Calculated properties

Formula	Symmetry	System	Functional	Remark	Result
Al10 Nb1 W1	P312, #149	-	DFT-PBEsol	doubtful	near-Fermi-level density of states (DOS, window half-width ≈ 0.4 eV) 0.305 states/eV per atom
PTaO4	Cmcm	on the lattice of PVO4	DFT-PBE	-	near-Fermi-level density of states (DOS, window half-width ≈ 0.4 eV) 0.525 states/eV per atom
C1 Hf5 N5 Nb1	P3m1, #156	at 4 GPa	DFT-PBE	-	near-Fermi-level density of states (DOS, window half-width ≈ 0.4 eV) 0.298 states/eV per atom
Si8 Ti3 Zr1	Cm, #8	-	DFT-PBEsol	-	near-Fermi-level density of states (DOS, window half-width ≈ 0.4 eV) 0.279 states/eV per atom
Al1 C3 Ti2 W2	P3m1, #156	+1% biaxial strain in the (0001) plane	SCAN	-	near-Fermi-level density of states (DOS, window half-width ≈ 0.4 eV) 0.279 states/eV per atom
Cr1 N3 Nb1 Ti1	P-3m1, #164	-	DFT-PBEsol	-	near-Fermi-level density of states (DOS, window half-width ≈ 0.4 eV) 0.462 states/eV per atom; spin polarization near the Fermi level 1.65 %; highest spin moment of any atom 2.058 Bohr magnetons
Cu6SbAsSe8	Amm2	+1.5% biaxial strain in the (001) plane, other dimensions held	DFT (LDA)	-	near-Fermi-level density of states (DOS, window half-width ≈ 0.4 eV) 0.421 states/eV per atom
Co1 Ir1 Ni2 Si8	P2/m, #10	-	DFT-PBEsol	-	near-Fermi-level density of states (DOS, window half-width ≈ 0.4 eV) 0.229 states/eV per atom
C4 N2 Nb3 Ta3	Pm, #6	+1.5% uniaxial strain along [001]	DFT-PBE	-	near-Fermi-level density of states (DOS, window half-width ≈ 0.4 eV) 0.453 states/eV per atom; total energy per atom referenced to zero strain 2.135 meV per atom; applied uniaxial stress (σ > 0 for tension) 3.936 GPa
Ti4Ni4GeSi3	Pm	at 16 GPa	DFT-PBEsol	-	near-Fermi-level density of states (DOS, window half-width ≈ 0.4 eV) 0.470 states/eV per atom
Be12 V1	I4/mmm, #139	-1% biaxial strain in the (001) plane	DFT (LDA)	-	near-Fermi-level density of states (DOS, window half-width ≈ 0.4 eV) 0.236 states/eV per atom; highest spin moment of any atom 0.000 Bohr magnetons
Mo1 Nb2 S8 W1	Cm, #8	-	PBE+D3(BJ)	doubtful	near-Fermi-level density of states (DOS, window half-width ≈ 0.4 eV) 0.430 states/eV per atom
O6 Re1 W1	Pmma, #51	on the lattice of WMoO6	DFT-PBEsol	-	near-Fermi-level density of states (DOS, window half-width ≈ 0.4 eV) 0.137 states/eV per atom
vanadium(IV) oxide(B)	C2/m, #12	-	DFT-PBE	-	near-Fermi-level density of states (DOS, window half-width ≈ 0.4 eV) 0.413 states/eV per atom; spin polarization near the Fermi level 92.28 %; highest spin moment of any atom 0.895 Bohr magnetons
TaNbW2	P2/m	-	DFT-PBE	-	near-Fermi-level density of states (DOS, window half-width ≈ 0.4 eV) 0.729 states/eV per atom
In2 Ir1	Fddd, #70	-	DFT-PBE	-	near-Fermi-level density of states (DOS, window half-width ≈ 0.4 eV) 0.544 states/eV per atom
B1 In1 N2	R3, #146	at 5 GPa	PBE+D3(BJ)	-	near-Fermi-level density of states (DOS, window half-width ≈ 0.4 eV) 0.055 states/eV per atom
C1 N1 Ta2	P-6m2, #187	-	DFT-r2SCAN	-	near-Fermi-level density of states (DOS, window half-width ≈ 0.4 eV) 0.486 states/eV per atom; E − E(Imm2 order, 62% unlike pairs) -6.641 meV per atom
Co2 Ni1 Si2 V1	P21/m, #11	+1% uniaxial strain along [001], other dimensions held	DFT-PBEsol	-	near-Fermi-level density of states (DOS, window half-width ≈ 0.4 eV) 0.880 states/eV per atom; total energy per atom referenced to zero strain 1.245 meV per atom; applied uniaxial stress (σ > 0 for tension) 3.594 GPa
Fe2 Pd1 Zn1	P4/mmm, #123	-	DFT-PBEsol	not the ground state; doubtful: the average over energy may be far from the value at the Fermi level itself, and can even change the other way	near-Fermi-level density of states (DOS, window half-width ≈ 0.4 eV) 1.275 states/eV per atom
MgMn2Se4	Fd-3m	spins alternating (001) planes	DFT-PBE	-	near-Fermi-level density of states (DOS, window half-width ≈ 0.4 eV) 0.517 states/eV per atom; highest spin moment of any atom 3.254 Bohr magnetons
S1 Te7 Ti4	P3m1, #156	on the lattice of Mo4STe7	rev-vdW-DF2	-	near-Fermi-level density of states (DOS, window half-width ≈ 0.4 eV) 0.852 states/eV per atom
MoAl2	I41/amd	at 4 GPa	DFT (LDA)	doubtful: the average over energy may be far from the value at the Fermi level itself, and can even change the other way	near-Fermi-level density of states (DOS, window half-width ≈ 0.4 eV) 0.772 states/eV per atom
Cd1 O3 Sn2	P21/m, #11	on the lattice of PbSn2O3	DFT-PBE	-	near-Fermi-level density of states (DOS, window half-width ≈ 0.4 eV) 0.089 states/eV per atom